DFT results

formula	case	functional	remark	hafnium 4f7/2 ionisation energy referred to the adsorbate-free surface's vacuum level after calibration against a single measured line [eV]
hydroxylated monoclinic HfO2(-111), with 2.3 terminal OH and 2.3 bridging OH per nm²	surface Hf atom (bonded to 6 O, and to As of the adsorbate; 1.9 Å below the adsorbate-free surface's top heavy atom) beside intact adsorbed AsH3, coverage 0.76 per nm²	PBEsol ΔSCF on r2SCAN+rVV10 geometries	its lab check passed, but had no case like this; its calibration, in a metal, may not carry over; less sure for a transition metal in a compound	21.07